Simulation summary

Calculations on Ba2InNbO6 in Fm-3m with r2SCAN meta-GGA yield a cell volume per atom of 14 Å3/atom.